Computed values

Aluminum substituting for gallium complexed with a zinc vacancy defect in InGaZnO₄ (space group No. 10) (Ga and Zn ordered in rows, charge -1, spin 1/2, about C1 symmetry, nucleus: Ga with 4 O at 1.83 to 1.89 Å, 2.39 Å from the atom with the most spin) was studied in DD-PBE0 on HSE06 geometries (remark: this charge is never the stable one), where its C_Q(⁶⁹Ga) equals -20.3 MHz and its local spin population from Voronoi analysis equals -0.005 electrons.
N on Ga's site in wurtzite GaN (space group P63mc) (charge +3, spin 1/2, about Cs symmetry, nucleus: Ga with 4 N at 1.94 to 1.96 Å, 3.49 Å from the atom with the most spin) was studied in PBEsol on HSE06 geometries, where its C_Q(⁶⁹Ga) equals 3.69 MHz and its local spin population from Voronoi analysis equals -0.001 electrons.
Nitrogen substituting for oxygen in β-Ga₂O₃ (space group No. 12) (charge +2, spin 1/2, on the O site with 3 Ga at a mean 1.91 Å, about C1 symmetry, nucleus: Ga with 4 O at 1.79 to 1.96 Å, 2.8 Å from the atom with the most spin) was studied in PBEsol on HSE06 geometries, where its C_Q(⁶⁹Ga) equals 43.3 MHz and its local spin population from Voronoi analysis equals 0.001 electrons.